When the reaction O-[C10H23Si]* + HfCl4 → O-HfCl3* + [C10H23Si]Cl at a full inhibitor layer of (dimethylamino)dimethyl(octyl)silane (bound by SiMe2(nOct)(NMe2) + H* → SiC10H23* + C2H7N; 2.8 per nm²) on amorphous SiO$_2$ with 4.1 OH per 100 Å² of surface (1.45 nm² supercell, gas pressure 10 Pa) is calculated with transition-state theory on rev-vdW-DF2//r2SCAN+rVV10 (remark: not checked against measurements; an unconfirmed saddle; one patch of a glass that a learned potential made; the slab has a lower form; with estimated vibrations), the decadic logarithm of the rate coefficient in s⁻¹ for reaction out of the adsorbed state at 250 °C is -10.9.
When the reaction N-H* + RuO4 → N-RuO3(OH)* on Si(100)-(2×1):NH$_2$,H (one pair per dimer, NH$_2$ confined to one side of the dimer row) (1.18 nm² supercell, gas pressure 10 Pa) is calculated with transition-state theory on optB88-vdW//r2SCAN+rVV10 (remark: r2SCAN+rVV10 missed its lab check on sticking probabilities; a lower, reacted state exists; an electron probably moves on adsorption; with estimated vibrations), the decadic logarithm of the rate coefficient in s⁻¹ for reaction out of the adsorbed state at 250 °C is 2.5.
When the reaction O-[C3H9Si]* + InCp → O-In* + [C3H9Si]C5H5 (InCp = (cyclopentadienyl)indium) at a full inhibitor layer of (dimethylamino)trimethylsilane (bound by SiMe3(NMe2) + H* → SiC3H9* + C2H7N; 2.7 per nm²), less one molecule per cell, on amorphous Al$_2$O$_3$ with 7.2 OH per 100 Å² of surface (1.11 nm² supercell, gas pressure 10 Pa) is calculated with transition-state theory on rev-vdW-DF2//r2SCAN+rVV10 (remark: not checked against measurements; one patch of a glass that a learned potential made; the slab has a lower form; with estimated vibrations), the decadic logarithm of the rate coefficient in s⁻¹ for reaction out of the adsorbed state at 250 °C is -9.6.
We ran transition-state theory on HSE06-D3(BJ)//r2SCAN+rVV10 on the reaction Mo(MeCp)(CO)2(NO) → Mo(MeCp)(CO)(NO)* + CO (Mo(MeCp)(CO)2(NO) = dicarbonyl(methylcyclopentadienyl)(nitrosyl)molybdenum) on amorphous WO3 with 4.1 OH per nm² (a model of tungsten's native oxide) (1.46 nm² cell, gas at 10 Pa) (remark: r2SCAN+rVV10 missed its lab check on sticking probabilities; a lower path may exist; its electronic state is in doubt; one patch of a glass that a learned potential made; with estimated vibrations) and found that its decadic logarithm of the rate coefficient in s⁻¹ for reaction out of the adsorbed state at 250 °C is -0.1.
We ran transition-state theory on optB88-vdW//r2SCAN+rVV10 on the reaction O-H* + Ru(dmbd)(CO)3 → O-Ru(CO)3(dmbd·H)* (Ru(dmbd)(CO)3 = tricarbonyl(2,3-dimethylbutadiene)ruthenium) on 4H-SiC(0001) with 1 ML of OH (one atop each surface Si) (0.98 nm² supercell, gas pressure 10 Pa) (remark: r2SCAN+rVV10 missed its lab check on sticking probabilities; on the hexagonally stacked one of this polytype's two terraces; with estimated vibrations) and found that its decadic logarithm of the rate coefficient in s⁻¹ for reaction out of the adsorbed state at 250 °C is -8.6.
When the reaction [C5H7O2]* + Ru(EtCp)(NC4H4) → EtCp* + [C5H7O2]Ru(NC4H4)* (Ru(EtCp)(NC4H4) = (ethylcyclopentadienyl)(pyrrolyl)ruthenium) at a full inhibitor layer of acetylacetone (enol) (bound by Hacac → C5H7O2* + ½ H2; 3.4 per nm²) on bare TiN(100) (1.78 nm² cell, gas at 10 Pa) is calculated with transition-state theory on optB88-vdW//r2SCAN+rVV10 (remark: not checked against measurements; from a constrained structure, not a true saddle; its electronic state is in doubt; with estimated vibrations), the decadic logarithm of the rate coefficient in s⁻¹ for reaction out of the adsorbed state at 250 °C is -51.5.
When the reaction Ru(EtCp)2 → C14H17Ru* + H* (by C-H scission, with the H going to the surface's N; Ru(EtCp)2 = bis(ethylcyclopentadienyl)ruthenium) on bare W$_2$N(001) (tetragonal, β-Mo$_2$N-type) (1.46 nm² supercell, gas pressure 10 Pa) is calculated with transition-state theory on optB88-vdW//r2SCAN+rVV10 (remark: r2SCAN+rVV10 missed its lab check on sticking probabilities; crowded by its periodic images; its electronic state is in doubt; the adsorbed molecule has a nearly broken bond; the slab has a lower form; with estimated vibrations), the decadic logarithm of the rate coefficient in s⁻¹ for reaction out of the adsorbed state at 250 °C is -4.8.
When the reaction SiH3(NSi2H6) → SiH3* + NSi2H6* at a full inhibitor layer of aniline (bound by aniline → C6H6N* + ½ H2; 2.7 per nm²) on clean tungsten (110) surface (1.48 nm² supercell, gas pressure 10 Pa) is calculated with transition-state theory on rev-vdW-DF2//r2SCAN+rVV10 (remark: not checked against measurements; an unconfirmed saddle; other bonds change too; the true top may be higher; with estimated vibrations), the decadic logarithm of the rate coefficient in s⁻¹ for reaction out of the adsorbed state at 250 °C is 11.8, the lg(k$_{rev}$/s⁻¹), T = 250 °C is 9.6 and the log10 of the forward rate per site in s⁻¹ at 250 °C, ignoring the reverse reaction is 4.2.
We ran transition-state theory on rev-vdW-DF2//r2SCAN+rVV10 on the reaction [C4H10O3Si]H* + HfCl4 → [C4H10O3Si]HfCl3* + HCl at a full inhibitor layer of butyltrihydroxysilane (bound by Si(nBu)(OH)3 + OH* → SiC4H11O3* + H2O; 4.2 per nm²) on amorphous HfO$_2$ with 6.7 OH per 100 Å² of surface (1.19 nm² supercell, gas pressure 10 Pa) (remark: not checked against measurements; from a constrained structure, not a true saddle; one patch of a glass that a learned potential made; the products lie above the transition state; the reference layer relaxed to a lower form; with estimated vibrations) and found that its decadic logarithm of the rate coefficient in s⁻¹ for reaction out of the adsorbed state at 250 °C is 6.0 and its lg of the reactive collision probability at the surface at 250 °C is -7.2.
When the reaction Ru(dmbd)(CO)3 → C9H9O3Ru* + H* (by C-H scission, with the H going to the surface's N; Ru(dmbd)(CO)3 = tricarbonyl(2,3-dimethylbutadiene)ruthenium) on bare cubic TaN(100), distorted (1.54 nm² cell, gas at 10 Pa) is calculated with transition-state theory on rev-vdW-DF2//r2SCAN+rVV10 (remark: this method missed its lab check on sticking probabilities; a structure isn't fully relaxed; includes a rearrangement of the surface; its electronic state is in doubt; the adsorbed molecule has a nearly broken bond; the ideal slab's distortion is peculiar to this cell; with estimated vibrations), the decadic logarithm of the rate coefficient in s⁻¹ for reaction out of the adsorbed state at 250 °C is -0.1.
We ran transition-state theory on HSE06-D3(BJ)//r2SCAN+rVV10 on the reaction O-H* + Hf(NMe2)4 → O-Hf(NMe2)3* + HNMe2 (Hf(NMe2)4 = tetrakis(dimethylamido)hafnium) at a full inhibitor layer of butanethiol (bound by BuSH + OH* → C4H9S* + H2O; 5.8 per nm²) on hydroxylated hexagonal La2O3(0001), with 10.0 OH per nm² (1.20 nm² cell, gas at 10 Pa) (remark: not checked against measurements; from a constrained structure, not a true saddle; the slab has a lower form; the surface has many forms, and lower ones may exist; with estimated vibrations) and found that its decadic logarithm of the rate coefficient in s⁻¹ for reaction out of the adsorbed state at 250 °C is -92.6.
When the reaction SiH3(NSi2H6) → SiH3* + NSi2H6* at a full inhibitor layer of aniline (bound by aniline → C6H6N* + ½ H2; 5.4 per nm²) on bare Cu(111) (1.48 nm² cell, gas at 10 Pa) is calculated with transition-state theory on rev-vdW-DF2//r2SCAN+rVV10 (remark: not checked against measurements; from a constrained structure, not a true saddle; the top may be a constrained point on the way into the layer; with estimated vibrations), the decadic logarithm of the rate coefficient in s⁻¹ for reaction out of the adsorbed state at 250 °C is -38.9.
When the reaction [C4H9S]* + MoO2Cl2 → Cl* + [C4H9S]MoO2Cl at a full inhibitor layer of butanethiol (bound by BuSH → C4H9S* + ½ H2; 7.0 per nm²) on clean rhodium (111) surface (0.99 nm² supercell, gas pressure 10 Pa) is calculated with transition-state theory on rev-vdW-DF2//r2SCAN+rVV10 (remark: not checked against measurements; a lower path may exist; an inhibitor lifts off the surface, over an unknown barrier; from a constrained structure, not a true saddle; includes a rearrangement of the surface; its electronic state is in doubt; r2SCAN+rVV10's magnetism here may be an artefact; with estimated vibrations), the decadic logarithm of the rate coefficient in s⁻¹ for reaction out of the adsorbed state at 400 °C is -25.7.
When the reaction MoO2Cl2 → MoO2Cl2* (between the inhibitors) at a full inhibitor layer of CF3C2H4SH (bound by CF3C2H4SH → C3H4SF3* + ½ H2; 5.9 per nm²) on clean molybdenum (110) surface (1.54 nm² supercell, gas pressure 10 Pa) is calculated with transition-state theory on rev-vdW-DF2//r2SCAN+rVV10 (remark: not checked against measurements; from a constrained structure, not a true saddle; its electronic state is in doubt; the inhibitors move aside, over an unknown barrier; the top may be a constrained point on the way into the layer; with estimated vibrations), the decadic logarithm of the rate coefficient in s⁻¹ for reaction out of the adsorbed state at 400 °C is -13.9.
We ran transition-state theory on rev-vdW-DF2//r2SCAN+rVV10 on the reaction O-[C3H9Si]* + HfCl4 → O-HfCl3* + [C3H9Si]Cl at a full inhibitor layer of (dimethylamino)trimethylsilane (bound by SiMe3(NMe2) + H* → SiC3H9* + C2H7N; 3.4 per nm²), less one molecule per cell, on amorphous InGaZnO$_4$ with 6.9 OH per 100 Å² of surface (1.16 nm² supercell, gas pressure 10 Pa) (remark: not checked against measurements; one patch of a glass that a learned potential made; the slab has a lower form; with estimated vibrations) and found that its decadic logarithm of the rate coefficient in s⁻¹ for reaction out of the adsorbed state at 250 °C is 0.3.
We ran transition-state theory on rev-vdW-DF2//r2SCAN+rVV10 on the reaction Ru(acac)2(CO)2 → Ru(acac)2(CO)* + CO (Ru(acac)2(CO)2 = bis(acetylacetonato)dicarbonylruthenium) on monoclinic ZrO$_2$($\bar{1}$11), hydroxylated (4.5 bridging OH per nm²) (1.33 nm² supercell, gas pressure 10 Pa) (remark: this method missed its lab check on sticking probabilities; crowded by its periodic images; includes a rearrangement of the surface; the adsorbed molecule has a nearly broken bond; with estimated vibrations) and found that its decadic logarithm of the rate coefficient in s⁻¹ for reaction out of the adsorbed state at 250 °C is -11.3.
When the reaction Ta(NtBu)(NMe2)3 → Ta(NtBu)(NMe2)2* + NMe2* (Ta(NtBu)(NMe2)3 = (tert-butylimido)tris(dimethylamido)tantalum) at a full inhibitor layer of (dimethylamino)trimethylsilane (bound by SiMe3(NMe2) → SiC5H14N* + ½ H2; 1.9 per nm²) on clean ruthenium (0001) surface (1.57 nm² supercell, gas pressure 10 Pa) is calculated with transition-state theory on rev-vdW-DF2//r2SCAN+rVV10 (remark: not checked against measurements; from a constrained structure, not a true saddle; the inhibitors move aside, over an unknown barrier; with estimated vibrations), the decadic logarithm of the rate coefficient in s⁻¹ for reaction out of the adsorbed state at 250 °C is -13.1.
When the reaction O-H* + Ru(tmm)(CO)3 → O-Ru(CO)3(tmm·H)* (Ru(tmm)(CO)3 = tricarbonyl(trimethylenemethane)ruthenium) at a full inhibitor layer of butylphosphonic acid (bound by BuPO3H2 + OH* → PC4H10O3* + H2O; 3.4 per nm²), less one molecule per cell, on Mo native oxide, modeled as a-MoO$_3$ with 4.1 OH/nm² (1.46 nm² supercell, gas pressure 10 Pa) is calculated with transition-state theory on optB88-vdW//r2SCAN+rVV10 (remark: not checked against measurements; a structure isn't fully relaxed; from a constrained structure, not a true saddle; one patch of a glass that a learned potential made; the reference layer relaxed to a lower form; with estimated vibrations), the decadic logarithm of the rate coefficient in s⁻¹ for reaction out of the adsorbed state at 250 °C is -1.2.
We ran transition-state theory on optB88-vdW//r2SCAN+rVV10 on the reaction MoOCl4 → MoCl4* + O* on TiC(100) (clean surface) (1.21 nm² supercell, gas pressure 10 Pa) (remark: r2SCAN+rVV10 missed its lab check on sticking probabilities; with estimated vibrations) and found that its decadic logarithm of the rate coefficient in s⁻¹ for reaction out of the adsorbed state at 250 °C is -3.5.
We ran transition-state theory on optB88-vdW//r2SCAN+rVV10 on the reaction MoH(C5H5)2* + H2 → MoH2(C5H5)* + CpH on β-Si3N4(0001) with 6.0 OH and 6.0 NH per nm², carrying the product of O-H* + MoCp2H2 → O-MoH(C5H5)2* + H2 (1.50 nm² cell, gas at 10 Pa) (remark: not checked against measurements; the slab has a lower form; with estimated vibrations) and found that its decadic logarithm of the rate coefficient in s⁻¹ for reaction out of the adsorbed state at 250 °C is -8.4.
When the reaction Ru(C5H5)(CO)2* + H2 → RuH(CO)2* + CpH on amorphous Ta$_2$O$_5$, 4.7 OH per nm², after the RuCpEt(CO)2 reaction O-H* + RuCpEt(CO)2 → O-Ru(C$_5$H$_5$)(CO)$_2$* + C$_2$H$_6$ (1.27 nm² supercell, gas pressure 10 Pa) is calculated with transition-state theory on optB88-vdW//r2SCAN+rVV10 (remark: not checked against measurements; a higher saddle may lie on the way; one patch of a glass that a learned potential made; the slab has a lower form), the decadic logarithm of the rate coefficient in s⁻¹ for reaction out of the adsorbed state at 250 °C is -3.1.